Cu4GaP10 (space group R3m, rhombohedral), neutral missing P atom (site 2 of 4), 30-atom cell, from the pure elements by PET-MAD-S 1.6 (machine-learned potential) → formation energy 1.50 eV